CsPt4Ge4 (I4/m) by DFT (r2SCAN) => crystal density 10.78 g/cm3, formation energy with respect to competing phases 26 meV/atom, atomization energy per atom 4.79 eV/atom, D(E_F) 0.15 per eV per atom
MnIn18Ga17As35Se (Pm) by r²SCAN+rVV10 => crystal density 5.47 g/cm3, formation energy with respect to competing phases 35 meV/atom
Nb (Im-3m) by DFT (r2SCAN) => crystal density 8.57 g/cm3, formation energy with respect to competing phases 0 meV/atom, atomization energy per atom 6.43 eV/atom, D(E_F) 1.42 per eV per atom [experiment: density = 8.57 g/cm³ (bc cubic, 293 K), cohesive energy = 733 kJ/mol (sublimation enthalpy at 298 K)]
BaLa5Sb6 (C2/m) by DFT (r2SCAN) => crystal density 5.91 g/cm3, formation energy with respect to competing phases 56 meV/atom, atomization energy per atom 4.51 eV/atom, D(E_F) 0.48 per eV per atom
Mg2PtIn (P6_3/mmc) by DFT (r2SCAN) => crystal density 7.60 g/cm3, formation energy with respect to competing phases 16 meV/atom, atomization energy per atom 3.49 eV/atom, D(E_F) 0.32 per eV per atom
ordered In1.875Ga0.125O3 (R-3) by DFT (r2SCAN) => crystal density 7.01 g/cm3, formation energy with respect to competing phases 9 meV/atom, atomization energy per atom 4.51 eV/atom
MoZn4In8Sn3Sb15Te (Cm) by r²SCAN+rVV10 => crystal density 5.71 g/cm3, atomization energy per atom 2.85 eV/atom, D(E_F) 0.051 per eV per atom
Co3ZnB2 (P6/mmm) by DFT (r2SCAN) => crystal density 7.52 g/cm3, formation energy with respect to competing phases 204 meV/atom, atomization energy per atom 4.68 eV/atom, D(E_F) 0.28 per eV per atom
Ti4Ni2C3 (P-3m1) by DFT (r2SCAN) => crystal density 5.60 g/cm3, formation energy with respect to competing phases 194 meV/atom, atomization energy per atom 6.29 eV/atom, D(E_F) 0.31 per eV per atom
KSiTe2 (P-42_1c) by r²SCAN+rVV10 => crystal density 3.65 g/cm3, formation energy with respect to competing phases 39 meV/atom, atomization energy per atom 3.26 eV/atom
CaNb3O6 (Immm) by DFT (r2SCAN) => crystal density 5.65 g/cm3, formation energy with respect to competing phases 12 meV/atom, atomization energy per atom 6.72 eV/atom
SrFe7Sc15InS32 (R3m) by DFT (r2SCAN) => crystal density 3.21 g/cm3, formation energy with respect to competing phases 49 meV/atom, atomization energy per atom 5.11 eV/atom
MnSi2 (P4/mmm) by DFT (r2SCAN) => crystal density 4.81 g/cm3, formation energy with respect to competing phases 44 meV/atom, atomization energy per atom 4.38 eV/atom, D(E_F) 0.35 per eV per atom [experiment: MnSi2 (phase not stated): density = 5.24 g/cm³ (286 K)]
Zr5Si6Se4 (P4/n) by DFT (r2SCAN) => crystal density 5.61 g/cm3, formation energy with respect to competing phases 77 meV/atom, atomization energy per atom 5.45 eV/atom, D(E_F) 0.32 per eV per atom
In2Hf7N8 (P-3m1) by DFT (r2SCAN) => crystal density 11.49 g/cm3, formation energy with respect to competing phases 71 meV/atom, atomization energy per atom 6.77 eV/atom, D(E_F) 0.26 per eV per atom
B2 ZrCo (Pm-3m), no spin by DFT (r2SCAN) => crystal density 7.89 g/cm3, atomization energy per atom 5.33 eV/atom, D(E_F) 1.161 per eV per atom [experiment: ZrCo (Pm-3m): density = 7.7 g/cm³]
PmCd2F7 (I4/m) by r²SCAN+rVV10 => crystal density 6.64 g/cm3, formation energy with respect to competing phases 50 meV/atom
UPt3 (P63/mmc) by DFT (r2SCAN) => crystal density 19.17 g/cm3, formation energy with respect to competing phases -67 meV/atom, atomization energy per atom 6.51 eV/atom, D(E_F) 1.10 per eV per atom [experiment: density = 19.43 g/cm³ (DO19 type, X-ray density, X-ray diffraction)]
Ta3Pt2 (I4/mmm) by DFT (r2SCAN) => crystal density 18.29 g/cm3, formation energy with respect to competing phases 63 meV/atom, atomization energy per atom 7.58 eV/atom, D(E_F) 0.68 per eV per atom
SnOF2 (Cmcm) by r²SCAN+rVV10 => crystal density 5.71 g/cm3, atomization energy per atom 4.41 eV/atom [experiment: SnOF2 (cubic): density = 4.77 g/cm³]
HgIn2GeP4 (P-42m) by DFT-PBEsol => crystal density 5.47 g/cm3, formation energy with respect to competing phases 55 meV/atom, D(E_F) 0.02 per eV per atom
ordered FeSb0.5As1.5 (P2_1) by r²SCAN+rVV10 => crystal density 7.58 g/cm3, formation energy with respect to competing phases 52 meV/atom, atomization energy per atom 3.72 eV/atom, D(E_F) 0.09 per eV per atom
TbAuZnAs2 (P3m1) by DFT (r2SCAN) => crystal density 9.04 g/cm3, D(E_F) 0.003 per eV per atom
CaHf7S12 (Cmcm) by DFT (r2SCAN) => crystal density 6.52 g/cm3, formation energy with respect to competing phases 10 meV/atom, atomization energy per atom 5.94 eV/atom, D(E_F) 0.45 per eV per atom